Computed values

DD-r²SCANH with spin-orbit coupling gives Cs2Nb3TcO12 in P21 a calculated bandgap of 3.65 eV.
r2SCAN meta-GGA gives Ac$_2$MgSnO$_6$ in P2$_1$/c a formation energy of -3.07 eV per atom.
r2SCAN meta-GGA gives antiperovskite Mn$_3$SnN in Pm$\bar{3}$m an RMS Fermi velocity v$_F$,rms of 3.65 10⁵ m/s.
HSE06 hybrid DFT predicts that YBr$_3$(ClO$_2$)$_2$ in P$\bar{1}$ has a calculated bandgap of 2.50 eV.
r²SCAN+rVV10, from the optical spectrum predicts that Na$_3$PoTe$_2$ in Cmcm has a plasma frequency of the Drude term of 5.18 eV.
DFT (PBE) gives Ba$_2$LaP$_2$ in P$\bar{3}$m1 a calculated bandgap of 0.00 eV.
isotropic Eliashberg theory in PBEsol gives Pb$_4$AsSe$_3$ in R$\bar{3}$m an isotropic Migdal–Eliashberg critical temperature of 3.5 K.
r²SCAN+U gives Li2CoF5 in C2/m a formation energy of -2.62 eV per atom.